formula & case & functional & remark & E_vac − E_CBM [eV] \\
\hline
InGaSSe & isolated sheet, -1% uniaxial strain along the shortest lattice vector & DFT-PBE & doubtful & 4.57 \\